Computed values

| crystal | symmetry | case | method | result |
|---|---|---|---|---|
| C2 Ga1 Sn1 Zr4 | P-6m2 | - | GGA-PBEsol | lowest optical phonon at the zone centre (negative if imaginary) 69.67 cm⁻¹; resistivity from phonons at 300 K (in the basal plane) 15.60 μΩ cm; resistivity from phonons at 300 K (along c) 36.84 μΩ cm; electron-phonon coupling constant λ 0.256; electrons' mean free path at 300 K 11.82 nm |
| Ac1 Lu1 S3 | Cmcm | - | GGA-PBEsol | lowest optical phonon at the zone centre (negative if imaginary) 53.60 cm⁻¹ |
| In1 Mn2 Rh1 | F-43m | lattice fixed to that of Mn2CoIn | r²SCAN | lowest optical phonon at the zone centre (negative if imaginary) 175.1 cm⁻¹ |
| ordered GaAs0.8Sb0.2 | I-4m2 | - | GFN1-xTB (tight binding) | lowest optical phonon at the zone centre (negative if imaginary) 31.54 cm⁻¹ |